Task: estimate the r²SCAN result for Ta₂Mo₄C₃ (C2/m) (-1.6% biaxial strain in the (001) plane).
Answer: DOS near E_F (about ±0.2 eV) 0.402 states/eV per atom, elastic strain energy 10.33 meV/atom and average in-plane stress (tensile positive) -8.348 GPa

Task: estimate the GGA-PBEsol result for Ta₆V₂Pd (Immm).
Answer: DOS near E_F (about ±0.2 eV) 0.858 states/eV per atom

Q: What does MS0 give for ScPdCu₃Ni (R3m) (+1% biaxial strain in the (0001) plane)?
A: The DOS near E_F (about ±0.2 eV) is 0.429 states/eV per atom.

Q: What does LDA give for Ba2PdNiSb2 (P-6m2)?
A: The DOS near E_F (about ±0.2 eV) is 0.917 states/eV per atom and the highest spin magnetic moment among all atomic sites is 0.000 μB.

Task: estimate the r²SCAN result for TiNi₂Ga (P4/mmm).
Answer: DOS near E_F (about ±0.2 eV) 0.738 states/eV per atom and average Fermi velocity 2.904 10⁵ m/s

Q: What does optB86b-vdW give for NbPd₇ (Fm3̄m) (at 3 GPa)?
A: The DOS near E_F (about ±0.2 eV) is 0.817 states/eV per atom.

Q: What does r²SCAN give for MnCo₂Al (Fm3̄m) (-0.8% biaxial strain in the (110) plane)?
A: The DOS near E_F (about ±0.2 eV) is 0.502 states/eV per atom, the average Fermi velocity is 1.796 10⁵ m/s, the spin polarization near the Fermi level is 49.72 % and the highest spin magnetic moment among all atomic sites is 2.751 μB.

Task: estimate the GGA-PBEsol result for Co₄NiPt₃ (Cm) (on the lattice of Co4PdPt3).
Answer: DOS near E_F (about ±0.2 eV) 1.008 states/eV per atom, spin polarization near the Fermi level -69.05 % and highest spin magnetic moment among all atomic sites 1.889 μB